First-principles data

## NiPt3 [Pmmm]
MACE-MPA-0 (machine-learned potential) results
average volume per atom: 15 A^3/atom

## CaSeSnTe [Pmm2]
HSE06 results
average volume per atom: 30 A^3/atom

## FeSi [Pm-3m], +1% biaxial strain in the (111) plane
r²SCAN results
average volume per atom: 10 A^3/atom

## Hf5Si [R32]
PET-OMat-S (machine-learned potential) results
average volume per atom: 21 A^3/atom

## CdMgSe4Zn2 [I-42m]
MACE-MPA-0+D3(BJ) (machine-learned potential) results
average volume per atom: 25 A^3/atom

## HfS4Zr [C2/m]
r2SCAN+D3(BJ) results
average volume per atom: 23 A^3/atom

## AgSiSr [P6_3/mmc]
HSE06 results
average volume per atom: 25 A^3/atom

## As3O6TlZn [R3]
HSE03 results
average volume per atom: 18 A^3/atom